We ran HSE06 hybrid DFT on Tc replacing Al in wurtzite AlN (charge -2, spin 2, about Cs symmetry, nucleus: N with 3 Al at 1.81 to 1.82 Å and 1 Tc at 2.28 Å, 2.28 Å from the atom with the most spin, mean of 2 alike) and found that its principal ¹⁴N hyperfine value (smallest in size) is 2.62 MHz, its principal ¹⁴N hyperfine value (middle in size) is 3.57 MHz, its principal ¹⁴N hyperfine value (largest in size) is 4.05 MHz and its core-polarization part of the isotropic ¹⁴N hyperfine coupling is -0.76 MHz.

When Mg replacing B in BN (F4̄3m, no. 216) (charge +1, spin 1, about C3v symmetry, nucleus: N with 4 B at 1.55 to 1.57 Å, 2.37 Å from the atom with the most spin, mean of 6 alike) is calculated with HSE06 hybrid DFT (remark: probably depends on the cell's size), the principal ¹⁴N hyperfine value (smallest in size) is -0.08 MHz, the principal ¹⁴N hyperfine value (middle in size) is 0.09 MHz, the principal ¹⁴N hyperfine value (largest in size) is 5.44 MHz and the core-polarization part of the isotropic ¹⁴N hyperfine coupling is -1.84 MHz.